Simulation summary

We ran our DFT code (PBEsol) on Si: silicon with 2 Si added, structure bbde5a and found that its energy from the start is -0.56 eV. We ran r2SCAN+rVV10 on rhombohedral BiSCl(10-14) surface in R-3m, No. 166 (remark: perhaps lowered by a distortion) and found that its surface energy is 0.29 J/m2. When rhombohedral Ba3Si4H2(10-17) surface in R-3m, No. 166 is calculated with r2SCAN+rVV10, the work function is 2.92 eV. When LaCoNi in Imma is calculated with r2SCAN meta-GGA, the largest atomic moment is 1.51 μB, the magnetisation is 0.00 T, the size of the spin polarisation at Fermi level is 0.0 % and the lead of parallel spins over the best other order is -59 meV per magnetic atom. When BaPtBe in Cmce is calculated with r2SCAN+rVV10, the density is 7.97 g/cm³, the energy above competing phases is 80 meV/atom, the cohesive energy is 4.66 eV/atom and the states at Fermi level is 0.44 per eV per atom. When monoclinic LiAl3O(BO4)(BO3) in P21/m, No. 11 is calculated with r2SCAN meta-GGA, the calculated least direct gap is 7.22 eV. When trigonal intermetallic MgHf2 in P-3m1, No. 164 is calculated with r2SCAN+rVV10, the density is 9.45 g/cm³, the energy above competing phases is 40 meV/atom, the cohesive energy is 5.02 eV/atom and the states at Fermi level is 0.66 per eV per atom. We ran VASP (PBE, half hole) on a surface with F–Si–NH–Si(O)–F dimers at a strain of −1% and found that its O 1s shift is -1.36 eV and its Si 2p shift of the left atom is 1.70 eV. We ran r2SCAN meta-GGA on hexagonal intermetallic Pd2Pt3Ga(0001) surface in P63/mcm, No. 193 and found that its surface energy is 1.40 J/m2. When tetragonal Sr3AlO4F in I4/mcm, No. 140 is calculated with r2SCAN+U, at the ground state's structure, the estimated depth of Eu²⁺'s 5d level below the conduction band is 0.78 eV. We ran r2SCAN meta-GGA on trigonal zirconium copper arsenide (ZrCu3As2) in P-3m1, No. 164 and found that its density is 7.88 g/cm³, its cohesive energy is 4.15 eV/atom and its states at Fermi level is 0.424 per eV per atom. When trigonal intermetallic Co4Zn in P3m1, No. 156 is calculated with r2SCAN meta-GGA, the density is 8.92 g/cm³, the cohesive energy is 4.04 eV/atom and the states at Fermi level is 0.50 per eV per atom. We ran r2SCAN+rVV10 on trigonal sodium titanium chloride (Na2TiCl6) in P-31m, No. 162 and found that its formation energy is -1.98 eV/atom. When monoclinic strontium calcium oxide (SrCa4O5) in C2/m, No. 12 is calculated with G0W0 from r2SCAN, the least direct gap by G0W0 from r2SCAN is 6.64 eV and the excess of the least direct gap over the band gap by G0W0 from r2SCAN is 0.35 eV. We ran diode avalanche simulation with ionisation coefficients from HSE06-matched PBE bands and PBE phonons on 0.5 µm of AlGaAs2, doped to 5e16 cm⁻³ and found that its breakdown voltage is 20.1 V. When a hydrogen interstitial in tetragonal intermetallic Y5Ni2In in I4/mcm, No. 140 is calculated with r2SCAN meta-GGA, the binding energy of one added H atom is 1.17 eV, the volume that one added H atom takes up is -0.1 Å³ and the change of the cell's net moment with one H atom added is -0.50 μB. Experimentally, In2Te3 (β, F-43m) has a formation enthalpy of -199 kJ/mol. When monoclinic indium telluride (In2Te3) in Cc, No. 9 is calculated with r2SCAN meta-GGA, the formation energy is -0.46 eV/atom. When tetragonal intermetallic Li2Zn in I4/mmm, No. 139 is calculated with DFT (PBE), the density is 2.74 g/cm³, the energy above competing phases is 27 meV/atom, the cohesive energy is 1.56 eV/atom and the states at Fermi level is 0.42 per eV per atom. We ran DFT (PBE) on the (110) surface of Sc3Ir in Pm-3m and found that its work function is 2.76 eV. We ran r2SCAN+rVV10 on monoclinic palladium tantalum sulfide (PdTa2S6) in C2/m, No. 12 and found that its exfoliation energy is 22.2 meV/Å². We ran HSE (33% exact exchange) defect energies in mass action on CuGaSe2 grown in a hydrogen ambient (10^0 bar, 950 °C, anion share 1, Cu share 1) with Be at a doping level of 10^20.2 cm⁻³ and given a post-growth anneal at 600 °C (remark: in holes, at the solubility limit) and found that its log10 of the doping limit per cm³ is 20.20. We ran r2SCAN meta-GGA on hexagonal intermetallic Hf2PdPt5 in P-62m, No. 189 and found that its density is 18.62 g/cm³, its energy above competing phases is 26 meV/atom, its cohesive energy is 6.74 eV/atom and its states at Fermi level is 0.16 per eV per atom. When BaGa2SiTe6 in C2 (no spin) is calculated with r2SCAN+rVV10, the volume is 35.1 Å³/atom. We ran r2SCAN+rVV10 on tetragonal lanthanum nickel silicide (LaNiSi) in P4/nmm, No. 129 (spin-paired calculation) and found that its volume is 19.8 Å³/atom.